Calculated properties

monoclinic C6Br6 (P2_1/c, #14), cell parameters taken from C6Cl6 by DD-PBE0 => calculated bandgap energy 4.1 eV
trigonal TiWMoSe6 (P3m1, #156) by r²SCAN+rVV10 => shear modulus (VRH average) 29.72 GPa, Young's modulus E in the Hill approximation 73.60 GPa, elastic stiffness c11 170.3 GPa, elastic stiffness c12 48.49 GPa, elastic stiffness c13 12.43 GPa, elastic stiffness c33 41.77 GPa